Simulation summary

| formula | symmetry | system | method | remark | result |
|---|---|---|---|---|---|
| Pd2ZrSr | No. 123 | -0.5% isotropic strain within the (001) plane | HSE06 | - | density of electronic states g(E) within roughly 0.2 eV on either side of the Fermi level 0.545 states/eV per atom; mean carrier speed at the Fermi energy 4.710 10⁵ m/s; energy difference ΔE with respect to the unstrained lattice 0.611 meV per atom; avg. in-plane stress (+ = tension) -0.849 GPa |
| SnSi4Ge2C | Pm | +1% biaxial strain in the (001) plane | HSE06 | - | density of electronic states g(E) within roughly 0.2 eV on either side of the Fermi level 0.065 states/eV per atom; energy difference ΔE with respect to the unstrained lattice 2.363 meV per atom; avg. in-plane stress (+ = tension) 1.929 GPa |
| Ti2Se3 | No. 167 | -0.5% isotropic strain within the (0001) plane | OFR2 | - | density of electronic states g(E) within roughly 0.2 eV on either side of the Fermi level 0.741 states/eV per atom; energy difference ΔE with respect to the unstrained lattice 0.507 meV per atom; avg. in-plane stress (+ = tension) -0.601 GPa |
| LiAgRh4 | No. 47 | - | revTPSS | - | density of electronic states g(E) within roughly 0.2 eV on either side of the Fermi level 1.148 states/eV per atom |
| InLi2Pt | No. 123 | - | PBEsol | - | density of electronic states g(E) within roughly 0.2 eV on either side of the Fermi level 0.347 states/eV per atom; mean carrier speed at the Fermi energy 8.066 10⁵ m/s; Voigt–Reuss–Hill shear modulus 31.89 GPa; Young's modulus E in the Hill approximation 82.75 GPa; C11 123.2 GPa; C12 91.04 GPa |
| NbHfSi2C4 | No. 156 | -0.75% isotropic strain within the (0001) plane | PBEsol+SOC | - | density of electronic states g(E) within roughly 0.2 eV on either side of the Fermi level 0.378 states/eV per atom |
| ordered AgGaS0.5Te1.5 | No. 156 | with the lattice vectors of In2Ga2STe3 | HSE06+D3(BJ) | - | density of electronic states g(E) within roughly 0.2 eV on either side of the Fermi level 0.403 states/eV per atom |
| AuCo7 | No. 225 | - | r²SCAN | - | density of electronic states g(E) within roughly 0.2 eV on either side of the Fermi level 0.959 states/eV per atom; spin polarization near EF -72.75 %; highest spin magnetic moment among all atomic sites 1.974 μ_B |
| Pt4Pd3Si | I4/mmm | +1.12% shear strain between [110] and [001] | PBEsol | - | density of electronic states g(E) within roughly 0.2 eV on either side of the Fermi level 0.998 states/eV per atom; energy difference ΔE with respect to the unstrained lattice 0.491 meV per atom; shear stress σs 0.986 GPa |
| CuSr2O2F2 | No. 139 | - | LDA | - | density of electronic states g(E) within roughly 0.2 eV on either side of the Fermi level 0.102 states/eV per atom |
| TaNbCo3Cu | R3m | +3% biaxial strain in the (0001) plane | r²SCAN | - | density of electronic states g(E) within roughly 0.2 eV on either side of the Fermi level 1.001 states/eV per atom; energy difference ΔE with respect to the unstrained lattice 29.23 meV per atom; avg. in-plane stress (+ = tension) 11.84 GPa |
| TiNbGe | Ima2 | - | r2SCAN+D3(BJ) | - | density of electronic states g(E) within roughly 0.2 eV on either side of the Fermi level 0.578 states/eV per atom |
| Al3Cu2Rh | No. 123 | - | M06-SX | - | density of electronic states g(E) within roughly 0.2 eV on either side of the Fermi level 0.228 states/eV per atom |
| ordered EuCo2As0.5P1.5 | No. 38 | - | PBEsol | doubtful | density of electronic states g(E) within roughly 0.2 eV on either side of the Fermi level 1.126 states/eV per atom |
| Sn4CGe3 | No. 38 | - | MS1 | - | density of electronic states g(E) within roughly 0.2 eV on either side of the Fermi level 0.233 states/eV per atom |
| Ir2CoTa | No. 119 | - | WC | - | density of electronic states g(E) within roughly 0.2 eV on either side of the Fermi level 0.923 states/eV per atom; mean carrier speed at the Fermi energy 2.666 10⁵ m/s |